Calculated properties

Crystal & Space group & Method & Remark & Most negative vibrational frequency of the lattice [cm-1] & Highest lattice vibrational frequency [cm-1] & Highest longitudinal-optic mode frequency at the Brillouin zone centre [cm-1] \\
\hline
SmFe₃(BO₃)₄ (samarium ferroborate) & R32, no. 155 & r²SCAN+U & has imaginary modes & -23 & 1410 & 1401 \\
NaCd₄P₃ & R3̄m, no. 166 & DFT-r2SCAN & has imaginary modes & -24 & 312 & 303 \\